Calculated properties

We ran GGA-PBE on hcp Cu and found that its frequency of the lowest Γ-point optical mode (negative values denote imaginary frequencies) is 103.0 cm⁻¹. We ran GFN1-xTB (tight binding) on trigonal ZrWSSe3 (P3m1) and found that its frequency of the lowest Γ-point optical mode (negative values denote imaginary frequencies) is 18.07 cm⁻¹. We ran MACE-MPA-0 (machine-learned potential) on orthorhombic Co4HfTaGe4 (Cmmm) and found that its frequency of the lowest Γ-point optical mode (negative values denote imaginary frequencies) is -45.05 cm⁻¹. When HfZrTi2O8 (Pmm2) (+3.6% uniaxial strain along [001]) is calculated with GGA-PBEsol, the frequency of the lowest Γ-point optical mode (negative values denote imaginary frequencies) is -116.1 cm⁻¹. When tetragonal Pb3C2Ge (I-4m2) is calculated with PET-MAD-S 1.6 (machine-learned potential), the frequency of the lowest Γ-point optical mode (negative values denote imaginary frequencies) is 42.62 cm⁻¹. When fluorite-type CoSi2 (Fm-3m) (+1.5% biaxial strain in the (001) plane) is calculated with GGA-PBEsol, the frequency of the lowest Γ-point optical mode (negative values denote imaginary frequencies) is 321.7 cm⁻¹. When RuAl (P4/mmm) (on the lattice of RuNi) is calculated with SevenNet-0 (machine-learned potential), the frequency of the lowest Γ-point optical mode (negative values denote imaginary frequencies) is 247.8 cm⁻¹. We ran PET-OMAD-S (machine-learned potential) on trigonal HfSi3C2Ge2 (P3m1) and found that its frequency of the lowest Γ-point optical mode (negative values denote imaginary frequencies) is -109.4 cm⁻¹. When Bi2RuTiO6 (R-3) is calculated with PET-OMat-S (machine-learned potential), the frequency of the lowest Γ-point optical mode (negative values denote imaginary frequencies) is -61.47 cm⁻¹. We ran PET-OMat-S (machine-learned potential) on Cs2MoNaF6 (Fm-3m) (+2.4% biaxial strain in the (111) plane, other dimensions held) and found that its frequency of the lowest Γ-point optical mode (negative values denote imaginary frequencies) is 59.19 cm⁻¹. We ran r²SCAN on MoRuSi (F-43m) (on the lattice of MoCoSi) and found that its frequency of the lowest Γ-point optical mode (negative values denote imaginary frequencies) is 304.6 cm⁻¹. When monoclinic Zn2YNbO6 (Cc) is calculated with MACE-MPA-0 (machine-learned potential), the frequency of the lowest Γ-point optical mode (negative values denote imaginary frequencies) is 65.87 cm⁻¹. We ran PET-MAD-S 1.6 (machine-learned potential) on trigonal CoNiAs2 (P-3m1) (uniaxial strain ∥ [11-20]: -1.6%) and found that its frequency of the lowest Γ-point optical mode (negative values denote imaginary frequencies) is 121.1 cm⁻¹. When HfTaMo2 (P4/mmm) is calculated with GGA-PBEsol, the frequency of the lowest Γ-point optical mode (negative values denote imaginary frequencies) is 93.14 cm⁻¹. We ran optB88-vdW on tetragonal Sr2ZnN2 (I4/mmm) and found that its frequency of the lowest Γ-point optical mode (negative values denote imaginary frequencies) is 109.5 cm⁻¹. When tetragonal AgGa2S4 (I4/mmm) is calculated with PET-OMat-S (machine-learned potential), the frequency of the lowest Γ-point optical mode (negative values denote imaginary frequencies) is -122.7 cm⁻¹. When LuYIn2O6 (Imm2) is calculated with r²SCAN, the frequency of the lowest Γ-point optical mode (negative values denote imaginary frequencies) is -123.9 cm⁻¹, the ε_∞ (isotropic average) is 4.191 and the orientationally averaged refractive index in the long-wavelength limit is 2.047. We ran PET-OMat-S (machine-learned potential) on Zr3Ag3Cd2 (Pmm2) and found that its frequency of the lowest Γ-point optical mode (negative values denote imaginary frequencies) is -55.72 cm⁻¹. We ran PET-OMAD-S (machine-learned potential) on rhombohedral ordered SnS0.5Se0.5 (R-3m) (biaxially strained by -1% in the (10-10) plane) and found that its frequency of the lowest Γ-point optical mode (negative values denote imaginary frequencies) is 16.59 cm⁻¹. We ran PET-MAD-S 1.6+D3(BJ) (machine-learned potential) on trigonal ordered Cd2PbS2.5Te0.5 (P3m1) and found that its frequency of the lowest Γ-point optical mode (negative values denote imaginary frequencies) is -25.11 cm⁻¹. When TaVS5 (I4mm) is calculated with PET-OMAD-S (machine-learned potential), the frequency of the lowest Γ-point optical mode (negative values denote imaginary frequencies) is -44.30 cm⁻¹. We ran rigid-ion Morse (force field) on θ-Al2O3 (C2/m) and found that its frequency of the lowest Γ-point optical mode (negative values denote imaginary frequencies) is 179.6 cm⁻¹. When ScCuSTe (Pmm2) (-1% uniaxial strain along [001]) is calculated with GGA-PBEsol, the frequency of the lowest Γ-point optical mode (negative values denote imaginary frequencies) is 85.45 cm⁻¹. We ran GGA-PBEsol on trigonal ScBiAl2O6 (P-3m1) and found that its frequency of the lowest Γ-point optical mode (negative values denote imaginary frequencies) is 75.79 cm⁻¹.